Simulation summary

Task: estimate the PBE0-D3(BJ)//ωB97X-D3(BJ) result for the gas-phase dissociative electron attachment e⁻ + TeBr → Te⁻ + Br (remark: not checked against measurements).
Answer: thermochemical onset at 0 K 0.41 eV

Q: What does CCSD(T)//ωB97X-D3(BJ) give for dissociative ionization of gaseous ZnCl2(NH3) by electron impact to give ZnCl2 + NH3⁺ + 2 e⁻ (remark: not checked against measurements)?
A: The thermochemical onset at 0 K is 11.01 eV.